At the rev-vdW-DF2//r²SCAN+rVV10 level, the etch step (*Si)2SiBr2 + Br2(g) → (*Si)SiBr3 + *SiBr (Br2 breaking the Si-Si back bond; once the site has reacted with 1 HBr) on Si(111) with a full layer of H, one on each top Si atom (simulation cell with a 1.15 nm² cross-section parallel to the surface) (remark: not checked against measurements) shows an adsorption energy of the unreacted molecule (negative = exothermic) of -0.35 eV and a ΔE (separated reactants → product, best site) of -0.92 eV. At the rev-vdW-DF2//r²SCAN+rVV10 level, the reaction O-HfCl3* + tBuOH → O-HfCl2(OtBu)* + HCl (co-reactant's ligand exchange; following O-H* + HfCl4 → O-HfCl3* + HCl; the grafted Hf is bonded to one O and one OH of the surface) on α-cristobalite SiO₂(101) with 4.9 Q3 silanols (single Si-OH) per nm² (cell cross-section 1.63 nm² parallel to the surface) (remark: not checked against measurements) shows a precursor-state adsorption energy before reaction (negative = bound) of -1.04 eV, a reaction energy with both reactants and products at infinite separation of 0.04 eV, a reaction energy from separated reactants to separated products, best site found of -0.15 eV, a reaction energy from separated reactants to adsorbed products, before desorption of -0.36 eV and a desorption energy of the gaseous product of 0.40 eV.